- CdPbCu4O6 [Pmm2]: DFT (PBEsol) density of states within about 0.4 eV of the Fermi energy 0.314 states/eV per atom
- CrPt3 [I4/mmm, No. 139], spin-parallel state: PBEsol+SOC density of states within about 0.4 eV of the Fermi energy 1.096 states/eV per atom, max. atomic spin moment ms 2.192 μB, maximum on-site orbital magnetic moment (absolute value) 0.118 μB; vs observed: CrPt3 (Pm-3m): ordered moment 2.22 μB (for Cr, 300 K, ordered alloy)
- CuVO3 [Im-3], -3% biaxial strain in the (001) plane, other dimensions held: BEEF-vdW density of states within about 0.4 eV of the Fermi energy 0.462 states/eV per atom
- MoReTe4 [P21/m]: SCAN density of states within about 0.4 eV of the Fermi energy 0.408 states/eV per atom
- La5ScSb6 [C2/m]: optB88-vdW density of states within about 0.4 eV of the Fermi energy 0.200 states/eV per atom
- W3GaC2 [P63/mmc]: HSE06 hybrid DFT density of states within about 0.4 eV of the Fermi energy 0.470 states/eV per atom
- Mg3CdWO6 [R3m, No. 160]: r2SCAN meta-GGA density of states within about 0.4 eV of the Fermi energy 0.408 states/eV per atom
- Zr7C3N4 [R-3m, No. 166], [11-20] axis strained by -1.5%, remaining dimensions unchanged: r2SCAN meta-GGA density of states within about 0.4 eV of the Fermi energy 0.255 states/eV per atom, E_strain 4.526 meV atom⁻¹, uniaxial tensile stress (negative in compression) -7.567 GPa
- LiIn3 [Pm-3m, No. 221]: DFT (PBEsol) density of states within about 0.4 eV of the Fermi energy 0.379 states/eV per atom
- Ca3Cu2O4Cl2 [I4/mmm, No. 139], +2% biaxial (100) strain at constant perpendicular cell length: DFT-LDA density of states within about 0.4 eV of the Fermi energy 0.153 states/eV per atom
- CoNi2Cu3Al6 [Pm, No. 6]: DFT (PBEsol) density of states within about 0.4 eV of the Fermi energy 0.316 states/eV per atom, spin polarisation near the Fermi level -1.73 %, max. atomic spin moment ms 0.178 μB
- SnSTe [Pmna]: r2SCAN+rVV10 (remark: doubtful: a label or description may not fit the structure that was computed) density of states within about 0.4 eV of the Fermi energy 0.155 states/eV per atom, relative energy vs. Aem2 ordering -33.30 meV atom⁻¹
- Sc5Ge3 [P63/mcm, No. 193], (0001) biaxial strain, ε = -3%: r2SCAN+SOC (remark: doubtful: the average over energy may be far from the value at the Fermi level itself, and can even change the other way) density of states within about 0.4 eV of the Fermi energy 0.529 states/eV per atom
- HfScZn4 [P63mc]: r2SCAN+SOC density of states within about 0.4 eV of the Fermi energy 0.802 states/eV per atom
- PtRu5Al6 [Cmmm], on the lattice of PtNi5Al6: r2SCAN meta-GGA density of states within about 0.4 eV of the Fermi energy 0.479 states/eV per atom
- NiPdAu2In [P3m1, No. 156]: DFT-LDA density of states within about 0.4 eV of the Fermi energy 0.734 states/eV per atom
- Pd5Ag2Cu2Sn3 [Imm2, No. 44]: WC density of states within about 0.4 eV of the Fermi energy 0.385 states/eV per atom
- SrCo2GeP [Cm, No. 8]: N12 density of states within about 0.4 eV of the Fermi energy 0.688 states/eV per atom, spin polarisation near the Fermi level 11.38 %, max. atomic spin moment ms 0.384 μB
- ScPd2Ni [P4/mmm, No. 123], ISPIN = 1: DFT-LDA density of states within about 0.4 eV of the Fermi energy 0.968 states/eV per atom
- In5AlN4As2 [P3m1, No. 156], lattice parameters set to In5AlN4P2 values: WC density of states within about 0.4 eV of the Fermi energy 0.137 states/eV per atom
- Fe2NiB [Pnma, No. 62]: DFT-LDA density of states within about 0.4 eV of the Fermi energy 0.782 states/eV per atom, spin polarisation near the Fermi level -27.53 %, max. atomic spin moment ms 2.051 μB
- LiMnIrO6 [P312, No. 149]: v2-sregTM (remark: doubtful) density of states within about 0.4 eV of the Fermi energy 0.449 states/eV per atom, spin polarisation near the Fermi level -24.30 %, max. atomic spin moment ms 2.418 μB
- MgFe2Pd9 [P4/mmm, No. 123]: N12 density of states within about 0.4 eV of the Fermi energy 0.978 states/eV per atom, spin polarisation near the Fermi level -35.41 %, max. atomic spin moment ms 3.081 μB
- Fe7Si2O12 [C2/c]: vdW-DF-cx density of states within about 0.4 eV of the Fermi energy 0.711 states/eV per atom, spin polarisation near the Fermi level -35.26 %, max. atomic spin moment ms 3.561 μB
- Ag3Te6BrCl2 [P1, No. 1], pressurized to 3 GPa: SG4 (remark: doubtful: the average over energy may be far from the value at the Fermi level itself, and can even change the other way) density of states within about 0.4 eV of the Fermi energy 0.242 states/eV per atom
- 1T-titanium diselenide [P-3m1, No. 164], at 4 GPa, starting from the P-3c1 structure: GAM (remark: doubtful) density of states within about 0.4 eV of the Fermi energy 0.343 states/eV per atom
- Ca2LaAg2Ga7 [R-3m, No. 166]: DFT (PBEsol) density of states within about 0.4 eV of the Fermi energy 0.377 states/eV per atom
- Nb5Ge3 [I4/mcm, No. 140]: r2SCAN+D3(BJ)-ATM density of states within about 0.4 eV of the Fermi energy 0.414 states/eV per atom
- AlGaB4 [Fmm2, No. 42]: HSE06 hybrid DFT density of states within about 0.4 eV of the Fermi energy 0.118 states/eV per atom
- Ba3SrMn2O6 [C2], on the lattice of Ba3SrCu2O6: r2SCAN meta-GGA density of states within about 0.4 eV of the Fermi energy 0.110 states/eV per atom, spin polarisation near the Fermi level -5.12 %, max. atomic spin moment ms 3.557 μB
- PdSn3 [Cmce], +1% biaxial strain in the (100) plane: r2SCAN meta-GGA density of states within about 0.4 eV of the Fermi energy 0.352 states/eV per atom, average in-plane stress (tensile positive) 1.453 GPa
- ZrTa3C2 [C2/m, No. 12], lattice parameters set to TiTa3C2 values: SCAN density of states within about 0.4 eV of the Fermi energy 0.442 states/eV per atom